First-principles data

Crystal	Symmetry	System	Functional	Remark	Result	experimental value
Pb3CdS3Se	Pmmm, No. 47	-	DFT (PBEsol)	without LO-TO splitting	maximum zone-center phonon frequency (no LO-TO splitting) 204 cm-1	-
Ni3Ba2	P-3m1, No. 164	-	HSE06 hybrid DFT	-	ΔEf 0.01 eV/atom	-
Au5AgSi	P4/mmm	-	TM	doubtful	D(E) averaged from about 0.2 eV below to about 0.2 eV above EF 0.336 states/eV per atom	-
ordered NbRhSb0.25P0.75	P-43m, No. 215	-	r2SCAN meta-GGA	without LO-TO splitting	maximum zone-center phonon frequency (no LO-TO splitting) 289 cm-1	-
BaSrTa2N2O4	I4mm	-	SevenNet-0 (machine-learned potential)	-	maximum phonon frequency at Γ (simulation cell) 901.1 cm-1	-
AlGa4N2As3	R3m, No. 160	fixed Ga4AlN2P3 cell	HSE06 hybrid DFT	-	D(E) averaged from about 0.2 eV below to about 0.2 eV above EF 0.063 states/eV per atom	-
SnMgPd	F-43m, No. 216	-	PET-OMAD-S (machine-learned potential)	-	ΔEf -0.56 eV/atom	-
HfSe2	R-3m, No. 166	at p = 2 GPa	DFT-LDA	-	calculated band-gap energy 0.00 eV	HfSe2 (phase not stated) at ambient pressure: band gap = 1.13 eV (indirect, bulk)
RhNiF6	R-3, No. 148	under biaxial strain of -1.2% in the (0001) plane	DFT (PBEsol)	-	cell volume per atom 11.5 Å³/atom	-
Ba4RhAsBrCl	P2/m	+2% uniaxial strain along [010]	r2SCAN meta-GGA	-	lowest ω_opt(Γ) (< 0 if imaginary) 23.99 cm-1	-
InTlSr2Cl2Br4	Pm, No. 6	-	HSE06 hybrid DFT	-	calculated band-gap energy 3.68 eV	-
Pt3PdCa2	R-3m, No. 166	-	DFT (PBEsol)	-	transverse sound velocity vt of the polycrystalline aggregate 2.288 km/s; ΘD (elastic) 289.1 K	-